First-principles data

a short-circuited TiN(110)/wurtzite AlN(0001)/TiN(110) capacitor (8 cation planes thick, rock-salt TiN strained to fit the film, abrupt single-domain model) was studied in r2SCAN+rVV10 (remark: not checked against measurements; the electrode is strained by up to 6.0%), where its polarization along the film normal for the mid-film geometry at zero electric field, with respect to the layered hexagonal structure equals 130.9 μC/cm², its electric displacement at the centre of the film equals 127.3 μC/cm² and its through-thickness strain in the middle of the film relative to bulk strained to the same in-plane lattice equals -0.4 %.
Within LAK on r2SCAN geometries, an In atom (bonded to 6 O; 3.14 Å from the defect) at an O vacancy holding two H (charge +2; as one H on metal and a hydroxyl; the missing O was bonded to 1 Ga and 3 Zn; nearest metals Ga at 1.7 Å, Zn at 2.1 Å, Zn at 2.2 Å, Zn at 2.7 Å and Ga at 3.0 Å) in a-InGaZnO (In:Ga:Zn = 1:3:2) (remark: such values missed their lab check, which had only other elements; a learned potential made the glass; includes a lasting rearrangement of the glass) is found to have a ¹¹⁵In NQCC (C_Q) of 177 MHz.